DFT results

crystal	symmetry	system	theory	remark	result
monoclinic Zr2Ni2Si3	P2_1/m, monoclinic	point defect Hf_Zr (9-fold site), 1 out of 8	DFT-r2SCAN	-	electronic DOS in a window of about ±0.4 eV centered on the Fermi energy 0.426 states/eV per atom
monoclinic NbSi3C4	Pm, monoclinic	neutral point defect F_i, supercell size: 32 atoms, reference: pure elements	DFT-r2SCAN	-	ΔEf -0.3 eV
orthorhombic Ba2PdZn4Ge3	C222, orthorhombic	point defect Ga_Zn (site 3 of 3), 1 out of 12	DFT-r2SCAN	-	unit-cell parameter a 6.380 Å; unit-cell edge length b 6.390 Å; unit-cell edge length c 10.47 Å; average distance from the dopant site to its 5 nearest neighbors 2.603 Å; relative change in volume per atom 0.363 %
orthorhombic AgSn2Bi	Cmcm, orthorhombic	-	GAM	-	electronic DOS in a window of about ±0.2 eV centered on the Fermi energy 0.474 states/eV per atom
monoclinic Si4CSnGe2	Cm, monoclinic	-	MACE-MPA-0 (machine-learned potential)	-	bulk modulus B0 69 GPa
cubic Cs2LiFeCl6	Fm-3m, cubic	-	MS-PBEl	not the ground state; doubtful	average electron effective mass 4.18 m_e
tetragonal CrAl8 (001)	I4/mmm, tetragonal	7.8 Å thick	r2SCAN+rVV10	-	surface energy γ 1.4 J/m²
tetragonal Ba3Ti2S7	I4/mmm, tetragonal	-	DFT-PBEsol	-	electronic DOS in a window of about ±0.4 eV centered on the Fermi energy 0.264 states/eV per atom
orthorhombic TaWN2 (010)	Cmc2_1, orthorhombic	8.7 Å thick	DFT-PBEsol	-	surface energy γ 2.5 J/m²
tetragonal FePt4 (110)	I4/m, tetragonal	13.0 Å thick	HISS	doubtful: it includes the strain energy of another functional's geometry	surface energy γ 2.2 J/m²
Y3Pt2Ni	-	(110) thin film, t_film ≈ 12 Å, surface ∥ parent {110}_cubic	vdW-DF-cx	-	electronic DOS in a window of about ±0.2 eV centered on the Fermi energy 0.677 states/eV per atom
monoclinic SnFBr	P2_1/m, monoclinic	two-dimensional crystal, thickness 1 layer	TPSS	-	computed band gap 3.1 eV
Sn2HfF8	-	two-dimensional crystal	HISS	-	CBM depth below vacuum 1.3 eV
orthorhombic CN (010)	Pnnm, orthorhombic	15.8 Å thick	DFT (LDA)	doubtful: it includes the strain energy of another functional's geometry	surface energy γ 2.3 J/m²
NdTeCl	-	(001) film, about 8 Å thick, with S for the outermost Te	DFT-PBEsol	-	net magnetic moment μ 1.0 μ_B/atom
hexagonal KCuS	P6_3/mmc, hexagonal	point defect Ag_K, 1 out of 8	DFT-HSE06	-	computed largest gap near EF 1.010 eV; computed HOMO-LUMO gap 1.010 eV